Task: estimate the ωB97M-V//ωB97X-D3(BJ) result for the gas-phase dissociation RuH2(CO)4⁺ (rearranged) → RuH2(CO)3⁺ (rearranged) + CO (remark: not checked against measurements; far from the other functionals).
Answer: E_diss at 0 K 1.17 eV

Task: estimate the ωB97M-V//ωB97X-D3(BJ) result for the gas-phase dissociation PPhCl2⁺ → PPhCl + Cl⁺ (remark: not checked against measurements).
Answer: E_diss at 0 K 7.67 eV